Calculated properties

Ag2CuAl (space group #123), at a pressure of 4 GPa / MACE-MPA-0 (machine-learned potential) (remark: without LO-TO splitting) / highest-frequency Γ mode without LO–TO splitting 256 cm^-1